Simulation summary

Q: What does r²SCAN+rVV10 give for a slab model of the orthorhombic Pbcn HfO2 (111) surface (free-standing, 2 cation layers) (indexed on a 4.9 × 5.7 × 5.2 Å cell, bare) (remark: not checked against measurements; the k-mesh can miss a band edge)?
A: The ionisation potential averaged over the two faces is 7.09 eV, the electron affinity χ (two-surface average) is 2.71 eV and the calculated VBM–CBM gap (counting any surface states) is 4.38 eV.

Q: What does one-shot HSE06 on r²SCAN+rVV10 orbitals and geometries give for a slab model of the orthorhombic Pbcn ZrO2 (011) surface (free-standing, 5 cation layers) (indexed on a 5.0 × 5.6 × 5.2 Å cell, bare) (remark: this method missed its lab check; the Pbcn crystal isn't quite a minimum; it may have no barrier to the lower form; only metastable; the k-mesh can miss a band edge)?
A: The IE from the bulk valence band edge (two-face mean) is 7.40 eV.

Q: What does r²SCAN+rVV10 give for a substrate-free brookite-type TiO2 film ((100) orientation, 6 cation layers) (indexed on a 9.2 × 5.4 × 5.1 Å cell, at +2% biaxial strain, bare) (remark: not checked against measurements; the k-mesh can miss a band edge)?
A: The ionisation potential averaged over the two faces is 8.13 eV, the electron affinity χ (two-surface average) is 5.45 eV and the calculated VBM–CBM gap (counting any surface states) is 2.68 eV.

Q: What does r²SCAN+rVV10 give for a free-standing (001) film of 6 cation layers cut from polar orthorhombic (Pca21) Hf0.5Zr0.5O2 (polar axis c, Hf and Zr in alternate planes, 1×2 cell, with 2 × (OH⁻ added on the positive face and H⁺ added on the negative face), doped with 2 Y for Hf and 1 O vacancy per 53 Å² cell, dopants in the outermost cation layer at the polarization's negative face) (remark: not checked against measurements; sensitive to the arrangement of H; the k-mesh can miss a band edge)?
A: The ionization energy I at the face with positive polarization charge is 6.74 eV, the ionization potential of the negatively polarized surface is 6.55 eV, the electron affinity E_vac − EC on the side with positive bound polarization charge is 2.65 eV, the Eea (negatively polarised face) is 2.46 eV and the calculated VBM–CBM gap (counting any surface states) is 4.10 eV.

Task: estimate the one-shot HSE06 on r²SCAN+rVV10 orbitals and geometries result for a free-standing (001) film of 6 cation layers cut from β (C2/m) Ga2O3 (indexed on a 12.2 × 3.0 × 5.8 Å cell, 2×1 cell, with 1 H2O taken up on each face per 37 Å² cell) (remark: this method missed its lab check; sensitive to the arrangement of H; the k-mesh can miss a band edge).
Answer: IE from the bulk valence band edge (two-face mean) 7.97 eV

Task: estimate the one-shot HSE06 on r²SCAN+rVV10 orbitals and geometries result for an unsupported (111) nanosheet comprising 5 cationic layers of orthorhombic Pca21-Hf0.5Zr0.5O2 (polar axis c, Hf and Zr in alternate planes, at +3% biaxial strain, bare) (remark: this method missed its lab check; the k-mesh can miss a band edge).
Answer: depth of the bulk valence band maximum below the vacuum level of the positive polar face 7.55 eV and ionisation potential from the bulk valence band maximum at the negatively polarised face 8.07 eV

Q: What does r²SCAN+rVV10 give for a free-standing (0001) film of 2 cation layers cut from wurtzite (P63mc) ZnO (2×2 cell, with 2 × (OH⁻ added on the positive face and H⁺ added on the negative face) per 36 Å² cell) (remark: not checked against measurements; sensitive to the arrangement of H; the k-mesh can miss a band edge)?
A: The ionization energy I at the face with positive polarization charge is 4.14 eV, the ionization potential of the negatively polarized surface is 5.12 eV, the electron affinity E_vac − EC on the side with positive bound polarization charge is 2.29 eV, the Eea (negatively polarised face) is 3.28 eV and the calculated VBM–CBM gap (counting any surface states) is 1.85 eV.

Q: What does one-shot HSE06 on r²SCAN+rVV10 orbitals and geometries give for a freestanding GaN thin film with (11-20) orientation and 10 cation layers derived from the wurtzite structure (P63mc) (in-plane lattice relaxed, with areas as cut, bare) (remark: this method missed its lab check; the k-mesh can miss a band edge)?
A: The IE from the bulk valence band edge (two-face mean) is 6.63 eV.

Q: What does one-shot HSE06 on r²SCAN+rVV10 orbitals and geometries give for an unsupported (001) nanosheet comprising 6 cationic layers of orthorhombic Pca21-HfO2 (polar axis c, 1×2 cell, with 2 × (OH⁻ added on the positive face and H⁺ added on the negative face), doped with 1 Ca for Hf and 1 O vacancy per 52 Å² cell, dopants in the outermost cation layer at the polarization's positive face) (remark: not checked against measurements; sensitive to the arrangement of H; the k-mesh can miss a band edge)?
A: The ionization energy I at the face with positive polarization charge is 7.94 eV, the ionization potential of the negatively polarized surface is 6.04 eV, the electron affinity E_vac − EC on the side with positive bound polarization charge is 3.22 eV, the Eea (negatively polarised face) is 1.32 eV and the calculated VBM–CBM gap (counting any surface states) is 4.72 eV.

Task: estimate the one-shot HSE06 on r²SCAN+rVV10 orbitals and geometries result for a free-standing (10-10) film of 3 cation layers cut from hexagonal (P-3m1) La2O3 (indexed on a 3.9 × 3.9 × 6.1 Å cell, bare) (remark: not checked against measurements; the k-mesh can miss a band edge).
Answer: ionisation potential averaged over the two faces 5.70 eV, electron affinity χ (two-surface average) 1.50 eV and calculated VBM–CBM gap (counting any surface states) 4.19 eV

Q: What does r²SCAN+rVV10 give for a free-standing rutile (P42/mnm) GeO2(001) slab with 6 cation layers (bare) (remark: not checked against measurements; the k-mesh can miss a band edge)?
A: The ionisation potential averaged over the two faces is 7.35 eV, the electron affinity χ (two-surface average) is 6.02 eV and the calculated VBM–CBM gap (counting any surface states) is 1.33 eV.

Q: What does one-shot HSE06 on r²SCAN+rVV10 orbitals and geometries give for a free-standing rutile (P42/mnm) SnO2(001) slab with 5 cation layers (bare) (remark: not checked against measurements; the k-mesh can miss a band edge)?
A: The ionisation potential averaged over the two faces is 7.58 eV.

Task: estimate the one-shot HSE06 on r²SCAN+rVV10 orbitals and geometries result for an m-HfO2 (-111) slab in vacuum (P21/c, 6 cation layers) (bare, doped with 1 Ba for Hf and 1 O vacancy per 44 Å² cell, dopants in the second cation layer) (remark: not checked against measurements; the k-mesh can miss a band edge).
Answer: dopant-side surface ionization potential 6.97 eV, energy from the valence band maximum to the vacuum level at the far face 7.59 eV, EEA at the dopant-side face 1.93 eV, EEA at the face opposite the dopant side 2.56 eV and calculated VBM–CBM gap (counting any surface states) 5.03 eV

Q: What does one-shot HSE06 on r²SCAN+rVV10 orbitals and geometries give for a free-standing (001) film of 6 cation layers cut from polar orthorhombic (Pca21) ZrO2 (polar axis c, 1×2 cell, with 2 × (OH⁻ added on the positive face and H⁺ added on the negative face), doped with 1 Ti for Zr per 53 Å² cell, dopants in the middle layers) (remark: not checked against measurements; sensitive to the arrangement of H; the k-mesh can miss a band edge)?
A: The ionization energy I at the face with positive polarization charge is 7.52 eV, the ionization potential of the negatively polarized surface is 6.57 eV, the electron affinity E_vac − EC on the side with positive bound polarization charge is 2.33 eV, the Eea (negatively polarised face) is 1.37 eV and the calculated VBM–CBM gap (counting any surface states) is 5.20 eV.

Q: What does one-shot HSE06 on r²SCAN+rVV10 orbitals and geometries give for a free-standing α-Al2O3(0001) thin film (corundum, R-3c, 8 cation layers) (indexed on a 4.8 × 4.8 × 13.0 Å cell, with 1 × (O replaced by 2 Cl) on each face per 20 Å² cell) (remark: this method missed its lab check; the k-mesh can miss a band edge)?
A: The IE from the bulk valence band edge (two-face mean) is 10.86 eV.

Task: estimate the r²SCAN+rVV10 result for an unsupported MgO(100) film (NaCl structure, Fm-3m, 8 cation layers) (in-plane lattice relaxed, with areas as cut, bare) (remark: not checked against measurements; the k-mesh can miss a band edge).
Answer: ionisation potential averaged over the two faces 5.47 eV, electron affinity χ (two-surface average) 1.16 eV and calculated VBM–CBM gap (counting any surface states) 4.32 eV